Calculated properties

At the AM05 level, Co1 Ni4 Ru2 Si4 (space group P3m1, trigonal) (lattice fixed to that of CoNi4Ru2Ge4) shows an electronic density of states near the Fermi level (within about 0.4 eV) of 0.811 states/eV per atom. At the mBEEF level, Mg6MnAs2 (space group P-62m) (P-62m order with 50% unlike pairs) shows an electronic density of states near the Fermi level (within about 0.4 eV) of 0.424 states/eV per atom, a spin polarization near E_F of -59.51 % and a maximum local spin moment of 3.982 μ_B. According to HSEsol, URuB4 (space group Cmmm) (+3% uniaxial strain along [001], other dimensions held) has an electronic density of states near the Fermi level (within about 0.4 eV) of 0.333 states/eV per atom. At the GGA-PBEsol level, Mn1 Pd4 (space group P-1, triclinic) shows an electronic density of states near the Fermi level (within about 0.4 eV) of 1.088 states/eV per atom and a maximum local spin moment of 3.810 μ_B. According to GGA-PBEsol, Au1 Zn5 (space group P21/m, monoclinic) has an electronic density of states near the Fermi level (within about 0.4 eV) of 0.265 states/eV per atom. At the optB88-vdW level, Au2 Sn2 Te3 (space group Cmce, orthorhombic) shows an electronic density of states near the Fermi level (within about 0.4 eV) of 0.209 states/eV per atom. According to MVS, Li1 O2 Ta1 (space group P-6m2, hexagonal) has an electronic density of states near the Fermi level (within about 0.4 eV) of 0.450 states/eV per atom. According to GGA-PBEsol, C2 Ca1 Co1 Cr1 (space group I-4m2, tetragonal) (spiral magnetic structure, 120° turn angle) has an electronic density of states near the Fermi level (within about 0.4 eV) of 0.702 states/eV per atom and a total energy with respect to the solution started from parallel spins of 1.873 meV per Cr atom. At the vdW-DF3-opt1 level, Bi4 In1 Se7 (space group P-3m1, trigonal) shows an electronic density of states near the Fermi level (within about 0.4 eV) of 0.242 states/eV per atom. According to r²SCAN, Ga1 Hf2 Ni4 Zn1 (space group P-31m, trigonal) has an electronic density of states near the Fermi level (within about 0.4 eV) of 0.557 states/eV per atom and a total-energy difference E − E(ordered P-3m1) of -0.406 meV per atom. According to r²SCAN, As12 La1 Os4 (space group Im-3, cubic) (-2.4% [111] uniaxial strain) has an electronic density of states near the Fermi level (within about 0.4 eV) of 0.552 states/eV per atom, an energy difference ΔE with respect to the unstrained lattice of 7.051 meV per atom and a σ_uniaxial (tensile > 0) of -5.117 GPa. At the GGA-PBEsol level, Nb1 O4 V1 (space group Pmc21, orthorhombic) shows an electronic density of states near the Fermi level (within about 0.4 eV) of 0.552 states/eV per atom, a spin polarization near E_F of 77.96 %, a modulus of rigidity (Hill average) of 23.50 GPa, a modulus of elasticity (Hill average) of 63.25 GPa, a maximum local spin moment of 1.359 μ_B and a polycrystalline Poisson's ratio ν (Hill average) of 0.346. At the BEEF-vdW level, Al5 Ga3 N7 P1 (space group P3m1, trigonal) shows an electronic density of states near the Fermi level (within about 0.4 eV) of 0.057 states/eV per atom. According to optB88-vdW, hexagonal Mg2Ni has an electronic density of states near the Fermi level (within about 0.4 eV) of 0.491 states/eV per atom. At the r²SCAN level, C1 N3 Ti5 W3 (space group Imm2, orthorhombic) shows an electronic density of states near the Fermi level (within about 0.4 eV) of 0.584 states/eV per atom. According to rMS-RPBEl, MoWTl2O8 (space group Immm) has an electronic density of states near the Fermi level (within about 0.4 eV) of 0.298 states/eV per atom. At the GGA-PBEsol level, Au10 Pd1 W2 Zn3 (space group Amm2, orthorhombic) (-0.5% (001) biaxial strain) shows an electronic density of states near the Fermi level (within about 0.4 eV) of 0.488 states/eV per atom, an energy difference ΔE with respect to the unstrained lattice of 0.430 meV per atom and a mean in-plane stress σ_∥ (positive = tensile) of -0.870 GPa. At the OFR2 level, Fe2 Pd5 Pt2 (space group C2/m, monoclinic) (alternating spin-up and spin-down (110) planes) shows an electronic density of states near the Fermi level (within about 0.4 eV) of 1.022 states/eV per atom and a maximum local spin moment of 3.206 μ_B. According to MS-B86bl, Nb17 O47 (space group P2/m, monoclinic) (lattice fixed to that of W17O47) has an electronic density of states near the Fermi level (within about 0.4 eV) of 0.476 states/eV per atom. According to DFT-LDA, Cu2 O3 Sr1 (space group Pmmn, orthorhombic) has an electronic density of states near the Fermi level (within about 0.4 eV) of 0.303 states/eV per atom. At the GGA-PBEsol level, Ge2 Ni3 Pd1 (space group P3m1, trigonal) shows an electronic density of states near the Fermi level (within about 0.4 eV) of 0.529 states/eV per atom. According to GGA-PBEsol, Mn3 Se4 (space group P63/m, hexagonal) (ferromagnetic) has an electronic density of states near the Fermi level (within about 0.4 eV) of 0.716 states/eV per atom, a spin polarization near E_F of -10.15 % and a maximum local spin moment of 2.814 μ_B. According to TM, Al2 Ir1 Ni3 Ru6 (space group P3m1, trigonal) has an electronic density of states near the Fermi level (within about 0.4 eV) of 1.240 states/eV per atom. At the r²SCAN level, Mn1 Pd11 (space group Immm, orthorhombic) (+0.8% (001) biaxial strain) (remark: not the ground state) shows an electronic density of states near the Fermi level (within about 0.4 eV) of 1.114 states/eV per atom, a spin polarization near E_F of -20.83 % and a maximum local spin moment of 4.226 μ_B.